formula  symmetry  system  method  remark  result  measured
Al3Sn  Pm-3m  -  r2SCAN+D3(BJ)  -  average volume per atom 18.5 Å³ per atom  -
TiZn10Zr  C2/m  -  SOGGA  -  average volume per atom 14.6 Å³ per atom  -
CaBe5P4  P-3m1  -  DFT-HSE06  -  average volume per atom 14.0 Å³ per atom  -
scheelite calcium tungsten oxide  -  pressure: 12 GPa  DFT-HSE06  -  lattice parameter a 5.089 Å; lattice parameter c 10.84 Å; ρ_calc 6.813 g/cc; mean nearest-neighbor separation 1.869 Å; minimum distance from O to its nearest neighbors 1.774 Å; longest O bond length in the first coordination shell 1.774 Å  CaWO4 (scheelite, I41/a) at ambient pressure: a = 5.242, c = 11.372 Å (298 K, X-ray diffraction), density = 6.1 g/cm³ (single crystal)
H4Li3NaSe4  C2  -  optB88-vdW  -  CBM effective mass 0.39 m_e  -
K2AcLaTe4  P2/m  -  MACE-MPA-0 (machine-learned potential)  -  lowest q = 0 optical phonon frequency ν_opt (minus sign if imaginary) 41.11 cm⁻¹  -
AcKSeTe  R3m  -  optB88-vdW  -  ΔHf -1.73 eV per atom  -
Cu2O2Sr  I4_1/amd  -1% [001] uniaxial strain  r2SCAN+D4  without LO-TO splitting  highest phonon wavenumber at q = 0 (without LO–TO splitting) 623 cm⁻¹  -